With PBEsol, we obtain for C1 Cr1 Mo1 N1 [P-6m2, no. 187] a lattice constant a of 2.767 Å, a lattice constant c of 10.84 Å, a density of 8.040 g/cm³, a mean distance to the nearest neighbour of 2.057 Å, a shortest distance from C to its first shell of neighbours of 2.030 Å and a longest distance from C to its first shell of neighbours of 2.158 Å.

With PBEsol, we obtain for C1 N4 Nb4 Si1 Ta4 [C222, no. 21] (biaxially strained by -4.5% in the (001) plane) a lattice constant a of 6.023 Å, a lattice constant b of 8.455 Å, a lattice constant c of 6.665 Å, a density of 11.66 g/cm³, a mean distance to the nearest neighbour of 2.083 Å and a shortest distance from C to its first shell of neighbours of 2.096 Å.

Calculations on Ir1 Li2 O6 Re1 [R3, no. 146] (biaxially strained by -2% in the (0001) plane) with PBEsol yield a lattice constant a of 4.961 Å, a lattice constant c of 13.61 Å, a density of 8.383 g/cm³, a mean distance to the nearest neighbour of 1.912 Å, a shortest distance from Li to its first shell of neighbours of 1.912 Å and a longest distance from Li to its first shell of neighbours of 1.921 Å.

With PBEsol, we obtain for Co3 Ge2 Si1 Ti3 [P-6, no. 174] (biaxially strained by +1% in the (0001) plane) a lattice constant a of 6.093 Å, a lattice constant c of 3.688 Å, a density of 6.914 g/cm³, a mean distance to the nearest neighbour of 2.406 Å, a shortest distance from Si to its first shell of neighbours of 2.306 Å and a longest distance from Si to its first shell of neighbours of 2.558 Å.

Calculations on MnCo3 [R-3m] (-0.5% biaxial strain in the (0001) plane) with PBEsol yield a lattice constant a of 7.872 Å, a lattice constant c of 2.444 Å, a density of 8.801 g/cm³, a mean distance to the nearest neighbour of 2.414 Å, a shortest distance from Co to its first shell of neighbours of 2.414 Å and a longest distance from Co to its first shell of neighbours of 2.444 Å.

With PBEsol, we obtain for Ge2 Pd5 Si3 [C2/m, no. 12] (P = 2 GPa) a lattice constant a of 12.82 Å, a lattice constant b of 3.861 Å, a lattice constant c of 6.704 Å, a density of 8.313 g/cm³, a mean distance to the nearest neighbour of 2.424 Å and a shortest distance from Pd to its first shell of neighbours of 2.353 Å.

Calculations on F12 Fe3 Mg1 Na4 [Im-3m, no. 229] with PBE+U yield a lattice constant a of 8.161 Å.

With PBEsol, we obtain for Ir1 Si8 Ti4 W3 [Pm, no. 6] a lattice constant a of 5.957 Å, a lattice constant b of 3.966 Å, a lattice constant c of 9.565 Å, a density of 8.525 g/cm³, a mean distance to the nearest neighbour of 2.484 Å and a β of the conventional cell of 90.90 °.

Calculations on LaYRh6Sn4 [P6/mmm] with PBE yield a lattice constant a of 5.824 Å, a lattice constant c of 8.222 Å, a density of 9.076 g/cm³ and a mean distance to the nearest neighbour of 2.771 Å.

Calculations on Mo6NiSe8 [R-3] with PBEsol yield a lattice constant a of 9.526 Å, a lattice constant c of 10.84 Å, a density of 7.406 g/cm³ and a mean distance to the nearest neighbour of 2.470 Å.

With PBEsol, we obtain for Fe1 Li1 N1 [P6_3mc, no. 186] (+0.75% [0001] uniaxial strain) a lattice constant a of 2.932 Å, a lattice constant c of 8.480 Å, a density of 4.038 g/cm³, a mean distance to the nearest neighbour of 1.917 Å, a shortest distance from Fe to its first shell of neighbours of 1.759 Å and a longest distance from Fe to its first shell of neighbours of 1.759 Å.

Calculations on Mo1 Se3 Te1 W1 [P3m1, no. 156] (P = 3 GPa) with PBE+D3(BJ) yield a lattice constant a of 3.296 Å, a lattice constant c of 12.65 Å, a density of 8.986 g/cm³, a mean distance to the nearest neighbour of 2.554 Å, a shortest distance from W to its first shell of neighbours of 2.533 Å and a longest distance from W to its first shell of neighbours of 2.535 Å.